Relaxed structures from a DFT study of SiH3SiH2SiH2 adsorbed on Si-terminated Mo3Si(110) precovered with 8.9 Si per nm²

They can include metastable forms and reference structures, such as a clean host or a free molecule. Learned potentials proposed many of the starting structures, and made any amorphous part.

A slab (H7Mo48Si39), relaxed in rev-vdW-DF2 with the first 32 atoms held:
94
Lattice="11.9807 0 0 -3.9936 11.2955 0 0 0 25" pbc="T T F"
Si 5.99 0 6
Si 9.984 1.412 6
Si 1.997 2.824 6
Si 5.99 4.236 6
Si -1.997 5.648 6
Si 1.997 7.06 6
Si 5.99 8.472 6
Si -1.997 9.884 6
Mo 0.499 0.706 6.865
Mo 3.494 0.706 6.865
Mo -0.499 3.53 6.865
Mo 8.486 3.53 6.865
Mo 4.493 6.354 6.865
Mo 7.488 6.354 6.865
Mo 0.499 9.178 6.865
Mo 3.494 9.178 6.865
Mo 7.987 0.706 7.729
Mo 5.99 2.118 7.729
Mo 3.994 3.53 7.729
Mo 1.997 4.942 7.729
Mo 0 6.354 7.729
Mo -1.997 7.766 7.729
Mo 7.987 9.178 7.729
Mo 5.99 10.589 7.729
Mo 1.498 2.118 8.594
Mo 10.483 2.118 8.594
Mo 6.489 4.942 8.594
Mo 9.485 4.942 8.594
Mo 2.496 7.766 8.594
Mo 5.491 7.766 8.594
Mo -1.498 10.589 8.594
Mo 1.498 10.589 8.594
Si 3.992 1.408 9.449
Si 0.003 4.234 9.45
Si 7.982 7.063 9.434
Si 0.012 8.476 9.436
Si 3.982 9.877 9.438
Si -3.988 11.289 9.427
Si 7.983 2.827 9.451
Si 3.995 5.66 9.453
Mo 9.445 0.663 10.303
Mo 6.497 0.766 10.328
Mo 5.438 3.488 10.305
Mo 2.544 3.599 10.295
Mo 1.5 6.29 10.34
Mo -1.451 6.395 10.303
Mo -2.529 9.133 10.307
Mo 6.521 9.218 10.307
Mo 2.009 0.715 11.119
Mo -0.023 2.089 11.121
Mo 8.002 4.969 11.127
Mo 5.974 6.339 11.133
Mo 9.98 3.53 11.16
Mo 3.998 7.754 11.17
Mo 1.998 9.177 11.169
Mo -0.008 10.592 11.157
Mo 7.631 2.197 12.118
Mo 0.351 4.854 12.121
Mo 8.438 7.651 12.095
Mo -0.409 7.88 12.074
Mo 4.412 10.476 12.074
Mo 7.548 10.709 12.092
Mo 4.417 2.046 12.193
Mo 3.555 5.005 12.305
Si 1.971 2.913 12.643
Si 5.991 4.11 12.695
Si 6.075 0.136 12.797
Si 9.96 1.334 12.778
Si -1.97 5.728 12.775
Si 1.902 6.92 12.814
Si 6.115 8.613 12.768
Si -2.097 9.763 12.761
Si 0.854 0.906 13.643
Si 7.153 6.122 13.635
Si 3.243 8.844 13.646
Si 3.288 0.343 13.67
Si -0.466 3.049 13.69
Si 8.473 3.99 13.685
Si 4.762 6.787 13.66
Si 0.714 9.54 13.652
H 3.475 4.825 14.133
Si 8.019 0.743 14.298
Si -0.039 6.312 14.308
Si -2.047 7.771 14.294
Si 6.048 10.602 14.305
Si 3.979 3.216 14.41
H 2.706 2.968 15.205
H 6.916 3.557 15.873
Si 5.47 3.4 16.234
H 5.261 0.23 16.423
H 5.07 4.561 17.095
Si 5.138 1.372 17.38
H 3.769 1.348 17.976
H 6.15 1.204 18.466

A slab (H7Mo48Si39), relaxed in rev-vdW-DF2 with the first 32 atoms held:
94
Lattice="11.9807 0 0 -3.9936 11.2955 0 0 0 25" pbc="T T F"
Si 5.99 0 6
Si 9.984 1.412 6
Si 1.997 2.824 6
Si 5.99 4.236 6
Si -1.997 5.648 6
Si 1.997 7.06 6
Si 5.99 8.472 6
Si -1.997 9.884 6
Mo 0.499 0.706 6.865
Mo 3.494 0.706 6.865
Mo -0.499 3.53 6.865
Mo 8.486 3.53 6.865
Mo 4.493 6.354 6.865
Mo 7.488 6.354 6.865
Mo 0.499 9.178 6.865
Mo 3.494 9.178 6.865
Mo 7.987 0.706 7.729
Mo 5.99 2.118 7.729
Mo 3.994 3.53 7.729
Mo 1.997 4.942 7.729
Mo 0 6.354 7.729
Mo -1.997 7.766 7.729
Mo 7.987 9.178 7.729
Mo 5.99 10.589 7.729
Mo 1.498 2.118 8.594
Mo 10.483 2.118 8.594
Mo 6.489 4.942 8.594
Mo 9.485 4.942 8.594
Mo 2.496 7.766 8.594
Mo 5.491 7.766 8.594
Mo -1.498 10.589 8.594
Mo 1.498 10.589 8.594
Si 4 1.406 9.439
Si -0.01 4.237 9.45
Si 3.992 5.655 9.439
Si 7.979 7.06 9.444
Si -0.003 8.476 9.432
Si 3.992 9.879 9.439
Si -3.99 11.294 9.438
Si 8.002 2.827 9.454
Mo 9.458 0.661 10.323
Mo 6.538 0.753 10.313
Mo 5.482 3.47 10.296
Mo 2.519 3.587 10.287
Mo 1.455 6.311 10.315
Mo -1.478 6.395 10.318
Mo -2.541 9.139 10.316
Mo 6.521 9.221 10.323
Mo 2.018 0.737 11.127
Mo 0.007 2.117 11.138
Mo 5.969 6.327 11.133
Mo 3.992 7.753 11.147
Mo -0.003 10.601 11.137
Mo 9.987 3.535 11.171
Mo 7.982 4.942 11.151
Mo 1.993 9.169 11.154
Mo 4.461 2.058 12.072
Mo 0.356 4.886 12.129
Mo 3.508 5.016 12.068
Mo 8.42 7.644 12.117
Mo -0.428 7.901 12.079
Mo 4.415 10.435 12.112
Mo 7.557 10.73 12.119
Mo 7.642 2.168 12.166
Si 6.037 0.123 12.727
Si 2.08 2.959 12.733
Si 5.892 4.11 12.746
Si 10.015 1.373 12.781
Si -1.987 5.721 12.796
Si 1.909 6.926 12.78
Si 6.087 8.562 12.784
Si -2.083 9.796 12.766
Si 0.911 0.938 13.639
Si 7.108 6.118 13.632
Si 4.666 6.618 13.646
Si 3.211 8.81 13.643
Si 0.72 9.553 13.634
Si 3.348 0.428 13.652
Si -0.421 3.071 13.697
Si 8.432 4.001 13.704
Si 8.078 0.633 14.181
Si -0.064 6.365 14.295
Si -2.083 7.797 14.297
Si 6.169 10.621 14.284
Si 7.169 0.542 16.34
H 5.72 0.917 16.255
H 0.545 8.77 16.407
H 4.413 8.91 16.404
H 7.875 1.595 17.139
Si 3.489 9.698 17.281
Si 1.437 8.596 17.596
H 1.646 7.138 17.837
H 4.162 9.856 18.611
H 0.758 9.197 18.784

A slab (H7Mo48Si39), relaxed in rev-vdW-DF2 with the first 32 atoms held:
94
Lattice="11.9807 0 0 -3.9936 11.2955 0 0 0 25" pbc="T T F"
Si 5.99 0 6
Si 9.984 1.412 6
Si 1.997 2.824 6
Si 5.99 4.236 6
Si -1.997 5.648 6
Si 1.997 7.06 6
Si 5.99 8.472 6
Si -1.997 9.884 6
Mo 0.499 0.706 6.865
Mo 3.494 0.706 6.865
Mo -0.499 3.53 6.865
Mo 8.486 3.53 6.865
Mo 4.493 6.354 6.865
Mo 7.488 6.354 6.865
Mo 0.499 9.178 6.865
Mo 3.494 9.178 6.865
Mo 7.987 0.706 7.729
Mo 5.99 2.118 7.729
Mo 3.994 3.53 7.729
Mo 1.997 4.942 7.729
Mo 0 6.354 7.729
Mo -1.997 7.766 7.729
Mo 7.987 9.178 7.729
Mo 5.99 10.589 7.729
Mo 1.498 2.118 8.594
Mo 10.483 2.118 8.594
Mo 6.489 4.942 8.594
Mo 9.485 4.942 8.594
Mo 2.496 7.766 8.594
Mo 5.491 7.766 8.594
Mo -1.498 10.589 8.594
Mo 1.498 10.589 8.594
Si 3.995 5.652 9.45
Si 7.982 7.066 9.428
Si 0.011 8.478 9.438
Si 3.981 9.878 9.437
Si -3.989 11.292 9.434
Si 3.992 1.401 9.452
Si 7.984 2.825 9.45
Si 0.004 4.232 9.45
Mo 9.438 0.664 10.304
Mo 6.487 0.769 10.34
Mo 5.443 3.463 10.295
Mo 2.549 3.572 10.304
Mo 1.49 6.293 10.328
Mo -1.458 6.396 10.303
Mo -2.529 9.137 10.306
Mo 6.522 9.222 10.307
Mo 2.012 0.721 11.13
Mo -0.015 2.091 11.128
Mo 8.01 4.971 11.122
Mo 5.978 6.345 11.119
Mo 9.987 3.53 11.159
Mo 4.001 7.761 11.161
Mo 1.995 9.179 11.171
Mo -0.005 10.601 11.166
Mo 7.636 2.207 12.122
Mo 0.355 4.861 12.117
Mo 8.427 7.647 12.093
Mo -0.417 7.878 12.072
Mo 4.402 10.476 12.075
Mo 7.536 10.704 12.096
Mo 3.569 5.011 12.198
Mo 4.434 2.054 12.298
Si 6.014 4.147 12.647
Si 1.997 2.947 12.695
Si 6.084 0.139 12.815
Si 9.957 1.332 12.776
Si -1.972 5.726 12.779
Si 1.911 6.921 12.798
Si 6.091 8.592 12.763
Si -2.122 9.742 12.768
Si 3.229 0.275 13.644
Si 0.836 0.937 13.631
Si 7.133 6.154 13.644
Si 0.746 9.515 13.644
Si -0.483 3.07 13.686
Si 8.452 4.012 13.691
Si 4.701 6.714 13.671
Si 3.28 8.814 13.653
H 4.539 2.231 14.118
Si 8.024 0.749 14.309
Si -0.025 6.313 14.297
Si -2.045 7.754 14.307
Si 6.04 10.587 14.295
Si 3.989 3.826 14.415
H 5.257 4.074 15.22
H 1.067 3.567 15.93
Si 2.526 3.402 16.232
H 4.267 0.768 16.671
H 1.887 0.309 16.833
Si 2.959 1.288 17.183
H 2.91 4.465 17.219
H 3.045 1.4 18.671

A slab (H7Mo48Si39), relaxed in rev-vdW-DF2 with the first 32 atoms held:
94
Lattice="11.9807 0 0 -3.9936 11.2955 0 0 0 25" pbc="T T F"
Si 5.99 0 6
Si 9.984 1.412 6
Si 1.997 2.824 6
Si 5.99 4.236 6
Si -1.997 5.648 6
Si 1.997 7.06 6
Si 5.99 8.472 6
Si -1.997 9.884 6
Mo 0.499 0.706 6.865
Mo 3.494 0.706 6.865
Mo -0.499 3.53 6.865
Mo 8.486 3.53 6.865
Mo 4.493 6.354 6.865
Mo 7.488 6.354 6.865
Mo 0.499 9.178 6.865
Mo 3.494 9.178 6.865
Mo 7.987 0.706 7.729
Mo 5.99 2.118 7.729
Mo 3.994 3.53 7.729
Mo 1.997 4.942 7.729
Mo 0 6.354 7.729
Mo -1.997 7.766 7.729
Mo 7.987 9.178 7.729
Mo 5.99 10.589 7.729
Mo 1.498 2.118 8.594
Mo 10.483 2.118 8.594
Mo 6.489 4.942 8.594
Mo 9.485 4.942 8.594
Mo 2.496 7.766 8.594
Mo 5.491 7.766 8.594
Mo -1.498 10.589 8.594
Mo 1.498 10.589 8.594
Si 3.996 1.404 9.439
Si 3.987 5.654 9.439
Si 7.983 7.06 9.436
Si 0.002 8.477 9.438
Si 3.995 9.878 9.432
Si -3.986 11.294 9.442
Si 7.997 2.822 9.451
Si -0.015 4.234 9.451
Mo 6.532 0.75 10.317
Mo 9.464 0.665 10.319
Mo 5.468 3.473 10.287
Mo 2.507 3.589 10.296
Mo 1.452 6.309 10.313
Mo -1.472 6.399 10.324
Mo -2.528 9.133 10.32
Mo 6.534 9.216 10.315
Mo 2.018 0.733 11.13
Mo 0.004 2.115 11.144
Mo 7.979 4.941 11.138
Mo 5.968 6.323 11.126
Mo 3.996 7.754 11.144
Mo 9.98 3.524 11.169
Mo 2 9.184 11.161
Mo 0.001 10.601 11.151
Mo 4.478 2.045 12.068
Mo 7.632 2.172 12.135
Mo 0.342 4.888 12.146
Mo 3.522 5.004 12.073
Mo 8.415 7.627 12.113
Mo -0.417 7.919 12.11
Mo 4.421 10.453 12.074
Mo 7.554 10.712 12.114
Si 2.093 2.95 12.743
Si 5.904 4.103 12.733
Si 1.947 6.934 12.738
Si 6.076 0.131 12.777
Si 9.975 1.34 12.801
Si 9.946 5.688 12.785
Si 6.076 8.561 12.767
Si -2.095 9.791 12.777
Si 3.321 0.447 13.649
Si 0.885 0.935 13.632
Si 7.077 6.128 13.638
Si 3.261 8.813 13.648
Si -0.428 3.055 13.686
Si 8.394 3.996 13.696
Si 4.644 6.63 13.652
Si 0.75 9.563 13.659
Si -0.107 6.402 14.164
Si 8.047 0.675 14.298
Si -2.18 7.754 14.287
Si 6.081 10.556 14.291
H 1.98 5.528 16.338
H 9.63 2.768 16.36
Si 0.686 6.284 16.359
H 0.938 7.688 16.818
H -0.06 2.253 17.005
Si 10.672 2.968 17.411
H 9.805 6.028 17.654
Si -0.897 5.259 17.765
H 10.18 2.38 18.694
H -0.382 5.424 19.163

A slab (H7Mo48Si39), relaxed in rev-vdW-DF2 with the first 32 atoms held:
94
Lattice="11.9807 0 0 -3.9936 11.2955 0 0 0 25" pbc="T T F"
Si 5.99 0 6
Si 9.984 1.412 6
Si 1.997 2.824 6
Si 5.99 4.236 6
Si -1.997 5.648 6
Si 1.997 7.06 6
Si 5.99 8.472 6
Si -1.997 9.884 6
Mo 0.499 0.706 6.865
Mo 3.494 0.706 6.865
Mo -0.499 3.53 6.865
Mo 8.486 3.53 6.865
Mo 4.493 6.354 6.865
Mo 7.488 6.354 6.865
Mo 0.499 9.178 6.865
Mo 3.494 9.178 6.865
Mo 7.987 0.706 7.729
Mo 5.99 2.118 7.729
Mo 3.994 3.53 7.729
Mo 1.997 4.942 7.729
Mo 0 6.354 7.729
Mo -1.997 7.766 7.729
Mo 7.987 9.178 7.729
Mo 5.99 10.589 7.729
Mo 1.498 2.118 8.594
Mo 10.483 2.118 8.594
Mo 6.489 4.942 8.594
Mo 9.485 4.942 8.594
Mo 2.496 7.766 8.594
Mo 5.491 7.766 8.594
Mo -1.498 10.589 8.594
Mo 1.498 10.589 8.594
Si 0.004 -0.001 9.437
Si 4.001 1.406 9.439
Si 3.992 5.654 9.438
Si 7.979 7.06 9.443
Si -0.002 8.477 9.431
Si 3.992 9.879 9.438
Si 8.002 2.827 9.454
Si -0.01 4.237 9.451
Mo 9.459 0.661 10.323
Mo 6.537 0.753 10.314
Mo 5.481 3.471 10.297
Mo 2.519 3.586 10.286
Mo 1.454 6.311 10.315
Mo -1.479 6.395 10.318
Mo -2.541 9.139 10.314
Mo 6.521 9.221 10.322
Mo 2.019 0.738 11.126
Mo 0.007 2.119 11.138
Mo 5.97 6.327 11.13
Mo 3.993 7.753 11.145
Mo -0.002 10.601 11.139
Mo 9.988 3.536 11.17
Mo 7.983 4.943 11.151
Mo 1.994 9.17 11.158
Mo 4.463 2.057 12.073
Mo 0.357 4.888 12.133
Mo 3.508 5.015 12.066
Mo 8.419 7.644 12.115
Mo -0.429 7.902 12.072
Mo 4.414 10.436 12.108
Mo 7.555 10.732 12.116
Mo 7.644 2.169 12.161
Si 6.038 0.124 12.733
Si 2.081 2.959 12.733
Si 5.894 4.109 12.746
Si 10.013 1.376 12.784
Si -1.986 5.721 12.801
Si 1.911 6.928 12.778
Si 6.087 8.565 12.783
Si -2.084 9.796 12.764
Si 0.911 0.937 13.638
Si 7.105 6.122 13.634
Si 4.671 6.61 13.639
Si 3.227 8.8 13.649
Si 0.719 9.549 13.633
Si 3.346 0.427 13.652
Si -0.416 3.07 13.699
Si 8.424 4.003 13.705
Si 8.076 0.622 14.183
Si -0.056 6.386 14.299
Si -2.086 7.804 14.291
Si 6.175 10.625 14.284
H 5.944 1.631 16.214
Si 7.12 0.707 16.325
H 5.236 8.572 16.368
H 1.215 9.481 16.591
H 3.493 6.952 16.885
H 8.143 1.355 17.205
Si 4.101 8.257 17.287
Si 2.46 9.951 17.275
H 4.643 8.133 18.675
H 2.097 10.268 18.695
